Crystal  Symmetry  Case  Method  Remark  Result
Σ49 (9-14)[11-2] symmetric tilt grain boundary in fcc Ir  -  -  RPBE  the same calculation in r2SCAN missed its lab check  grain boundary energy 1.759 J/m²
amorphous Si3N4 with surface densities of 4.3 NH2 and 4.3 NH per nm²  -  reaction AcOH → OAc* + H* (by O-H scission, opening one of the surface's Si-N bonds; AcOH = acetic acid), 1.16 nm² supercell  rev-vdW-DF2//r2SCAN+rVV10  r2SCAN+rVV10 missed its lab check on barriers; its edge-sharing tetrahedra may be unusually reactive; one patch of a glass that a learned potential made; the slab has a lower form  activation barrier (from the adsorbed state) 0.47 eV; transition-state energy (relative to the separated reactants) -0.46 eV
gas-phase dissociative electron attachment e⁻ + PPhCl2 → PCl2⁻ + Ph  -  -  B2GP-PLYP-D3(BJ)//ωB97X-D3(BJ)  not checked against measurements  thermochemical threshold energy at 0 K 1.92 eV
gas-phase reaction SiMe3I → SiMe2I + Me  -  -  a collision-limit estimate on ωB97M(2)//PBE0-D3(BJ)  not checked against measurements  log10 of an upper bound on the high-pressure rate constant in s⁻¹ (200 °C) -23.7; log10 of an upper bound on the high-pressure rate constant in s⁻¹ (300 °C) -16.3; log10 of an upper bound on the high-pressure rate constant in s⁻¹ (400 °C) -11.0
metallic rhodium  Fm-3m  vacancy-mediated Mn diffusion on the Rh sublattice, path: the lowest for long-range travel  DFT-PBEsol  a rival form or path lies close; this method missed its lab check  lowest principal value of the saddle's elastic dipole less the ground state's orientation average (positive if it expands the crystal) -0.4 eV; middle principal value of the saddle's elastic dipole less the ground state's orientation average (positive if it expands the crystal) 0.1 eV; highest principal value of the saddle's elastic dipole less the ground state's orientation average (positive if it expands the crystal) 10.8 eV
a-In–Ga–Zn–O with cation ratio In:Ga:Zn = 4:2:3  -  O atom (bonded to 1 In, 1 Ga and 2 Zn; 3.84 Å from the defect) at interstitial H (charge +1; as a hydroxyl; nearest metals Zn at 2.5 Å, In at 2.6 Å, Ga at 2.6 Å, In at 3.3 Å and Ga at 3.4 Å)  LAK on r2SCAN geometries  such values missed their lab check; a learned potential made the glass; includes a lasting rearrangement of the glass  quadrupole coupling C_Q of ¹⁷O 1.27 MHz
diamond cubic elemental silicon  Fd-3m  Sn–C complex (Sn_Si–C_i), charge +1, spin 1/2, about Cs symmetry, nucleus: Sn with 4 Si at 2.55 to 2.70 Å, part of the defect, 3.88 Å from the atom with the most spin  r2SCAN on HSE06 geometries  sensitive to the k-mesh  net spin on the atom (in its Voronoi cell) 0.001 electrons
CaP2Ru2  I4/mmm  r2SCAN-relaxed structure  HSE06 + Boltzmann transport with a constant relaxation time  the same calculation in r2SCAN missed its lab check on Hall coefficients for a constant mean free path  ordinary weak-field Hall coefficient at 295 K (negative if electron-like) (field along a) 3.35 ×10⁻¹⁰ m³/C; ordinary weak-field Hall coefficient at 295 K (negative if electron-like) (field along c) -2.00 ×10⁻¹⁰ m³/C; ordinary weak-field Hall coefficient at 295 K (negative if electron-like) (averaged over directions) 1.56 ×10⁻¹⁰ m³/C